Within WC, BaSrCa₂Zr₂Ti₂O₁₂ (space group #160) (remark: doubtful: it includes the strain energy of another functional's geometry) is found to have an energy of mixing from BaSr3Zr2Ti2O12 and BaCa3Zr2Ti2O12 in the R3m structure of 2.269 meV/atom.